Simulation summary

We ran HSE06 on r2SCAN+rVV10 geometries on polar orthorhombic Hf$_{0.5}$Zr$_{0.5}$O$_{2}$ (space group Pca2_1) with 3.12% of the cations replaced by Sc and 3.12% by Ta (stress-free, single Hf$_{15}$Zr$_{15}$ScTaO$_{64}$ special quasirandom structure, lowest-barrier path found without constraints for polarization reversal in 32 formula units) (remark: not checked against measurements) and found that its switching barrier is 67.2 meV per formula unit.

We ran r²SCAN on Lu-substituted wurtzite Al$_{0.75}$Sc$_{0.25}$N (12.5% cation-site substitution) (fully relaxed, one Al$_{30}$Sc$_{12}$Lu$_{6}$N$_{48}$ SQS, uniform switching through the layered hexagonal (P6_3/mmc) structure) (remark: not checked against measurements) and found that its switching barrier is 107.3 meV per formula unit, its energy of the reversed state relative to the start, with the dopants left in place is 7.6 meV per formula unit and its spontaneous polarization (half the charge switched along c) is 105.2 μC/cm².

We ran HSE06 on r2SCAN+rVV10 geometries on polar orthorhombic HfO$_{2}$ (space group Pca2₁) ((101) film, +2% biaxial strain, lowest-barrier unconstrained switching path found, 32 f.u.) (remark: not checked against measurements) and found that its switching barrier is 57.0 meV per formula unit.

We ran PBEsol on polar Pca2₁ ZrO$_{2}$ containing Zn on 3.12% of cation sites together with compensating O-site vacancies on 1.56% of O sites (stress-free, single Zr$_{31}$ZnO$_{63}$ special quasirandom structure, lowest-barrier path found without constraints for polarization reversal in 32 formula units) (remark: not checked against measurements) and found that its switching barrier is 24.2 meV per formula unit.

When HfO$_{2}$:Ce in the polar orthorhombic phase at 6.25% cation substitution, the dopants filling adjacent (010) cation planes in turn (uniform switching with interconversion of polar and spacer layers, Hf$_{30}$Ce$_{2}$O$_{64}$ supercell, no external stress) is calculated with r2SCAN+rVV10 (remark: not checked against measurements; another path to the same state is lower), the switching barrier is 88.5 meV per formula unit.

When polar orthorhombic (Pca21) Hf0.5Zr0.5O2 with La on 6.25% of the cation sites and compensating vacancies on 1.56% of the O sites ((001) film at -2% biaxial strain, one quasi-random Hf15Zr15La2O63 cell, uniform polarization reversal with the polar and spacer layers swapping roles) is calculated with r²SCAN (remark: not checked against measurements), the switching barrier is 61.6 meV per formula unit, the energy of the reversed state relative to the start, with the dopants left in place is 40.1 meV per formula unit and the spontaneous polarization (half the charge switched along c) is 53.1 μC/cm².

We ran r²SCAN on Mg-Zr co-doped wurtzite AlN with 12.5% Mg and 12.5% Zr on the cation sites (fully relaxed, one Al$_{36}$Mg$_{6}$Zr$_{6}$N$_{48}$ SQS, uniform switching through the layered hexagonal (P6_3/mmc) structure) (remark: not checked against measurements) and found that its switching barrier is 130.0 meV per formula unit, its energy of the reversed state relative to the start, with the dopants left in place is -6.1 meV per formula unit and its spontaneous polarization (half the charge switched along c) is 117.9 μC/cm².

We ran LDA on wurtzite GaN with Mg on 4.17% of the cation sites and Zr on 4.17% of the cation sites (stress-free, one quasi-random Ga44Mg2Zr2N48 cell, uniform polarization reversal through the layered hexagonal structure) (remark: not checked against measurements) and found that its switching barrier is 408.3 meV per formula unit, its energy of the reversed state relative to the start, with the dopants left in place is 0.9 meV per formula unit and its spontaneous polarization (half the charge switched along c) is 133.1 μC/cm².

When polar orthorhombic ZrO$_{2}$ (space group Pca2₁) ((001) film, -2% biaxial strain, lowest-barrier unconstrained switching path found, 32 f.u.) is calculated with r²SCAN (remark: not checked against measurements; the path passes a structure below both polar states), the switching barrier is 27.8 meV per formula unit.

When wurtzite Al0.75Sc0.25N with Ga on 16.7% of the cation sites ((0001) film at 0% biaxial strain, one quasi-random Al28Sc12Ga8N48 cell, uniform polarization reversal through the layered hexagonal structure) is calculated with PBEsol (remark: not checked against measurements), the switching barrier is 293.1 meV per formula unit and the energy of the reversed state relative to the start, with the dopants left in place is 4.0 meV per formula unit.

When Gd-substituted wurtzite AlN (16.7% cation-site substitution) ((0001) epitaxial film, biaxial strain of +2%, alloy modelled by one Al$_{40}$Gd$_{8}$N$_{48}$ SQS, spatially uniform P reversal passing through hexagonal BN-like layers) is calculated with PBEsol (remark: not checked against measurements), the switching barrier is 268.0 meV per formula unit and the energy of the reversed state relative to the start, with the dopants left in place is 4.3 meV per formula unit.

We ran LDA on wurtzite Al0.67Sc0.33N with Ga on 8.33% of the cation sites ((0001) film at +3% biaxial strain, one quasi-random Al28Sc16Ga4N48 cell, uniform polarization reversal through the layered hexagonal structure) (remark: not checked against measurements) and found that its switching barrier is 44.7 meV per formula unit and its energy of the reversed state relative to the start, with the dopants left in place is 3.3 meV per formula unit.